We ran HSE06 on a Cr_i center in baddeleyite-type HfO2 and found that its (+1/0) thermodynamic transition level above the valence band edge is 5.08 eV, its (+1/0) thermodynamic transition level below the conduction band edge is 0.63 eV, its (0/−1) thermodynamic transition level above the valence band edge is 5.32 eV and its (0/−1) thermodynamic transition level below the conduction band edge is 0.39 eV.
When a S_W center in WSeS (P-6m2) (Wyckoff position 1d (1/3, 2/3, 0.5)) is calculated with r2SCAN+rVV10 with HSE06 band edges (remark: further charges may be stable), the (0/−1) thermodynamic transition level above the valence band edge is 0.99 eV and the (0/−1) thermodynamic transition level below the conduction band edge is 0.18 eV.
When a S_i center in Mg4P6N12S (I-43m) is calculated with DD-RSH-CAM, the (+3/+2) thermodynamic transition level above the valence band edge is 0.49 eV, the (+3/+2) thermodynamic transition level below the conduction band edge is 7.07 eV, the (+2/+1) thermodynamic transition level above the valence band edge is 0.49 eV, the (+2/+1) thermodynamic transition level below the conduction band edge is 7.07 eV, the (+1/0) thermodynamic transition level above the valence band edge is 1.78 eV and the (+1/0) thermodynamic transition level below the conduction band edge is 5.78 eV.
When a H_i center in Mg2P2Se6 (R-3) is calculated with HSE06, the (+1/−1) thermodynamic transition level above the valence band edge is 1.39 eV and the (+1/−1) thermodynamic transition level below the conduction band edge is 1.62 eV.
When an Al_Sn center in tetragonal rutile SnO2 is calculated with r2SCAN, the (+1/0) thermodynamic transition level above the valence band edge is -0.17 eV and the (0/−1) thermodynamic transition level above the valence band edge is 0.20 eV.
When a S_F center in orthorhombic perovskite KCaF3 (Wyckoff 8d, x = 0.21, y = 0.54, z = 0.71) is calculated with HSE06 (remark: further charges may be stable), the (+3/+2) thermodynamic transition level above the valence band edge is 2.52 eV, the (+3/+2) thermodynamic transition level below the conduction band edge is 6.44 eV, the (+2/+1) thermodynamic transition level above the valence band edge is 2.73 eV, the (+2/+1) thermodynamic transition level below the conduction band edge is 6.23 eV, the (+1/0) thermodynamic transition level above the valence band edge is 3.56 eV and the (+1/0) thermodynamic transition level below the conduction band edge is 5.40 eV.
When Mo on Si's site in Si2ON2 (Cmc21) is calculated with DD-RSH-CAM, the (−1/−2) thermodynamic transition level above the valence band edge is 6.99 eV, the (−1/−2) thermodynamic transition level below the conduction band edge is 1.14 eV, the (−2/−3) thermodynamic transition level above the valence band edge is 7.17 eV and the (−2/−3) thermodynamic transition level below the conduction band edge is 0.97 eV.
We ran HSE06 on Li on Be's site in MgBe2Te3 (Cc) (site 4a at 0.5 0.24 0.99) and found that its (0/−1) thermodynamic transition level above the valence band edge is 0.09 eV and its (0/−1) thermodynamic transition level below the conduction band edge is 2.67 eV.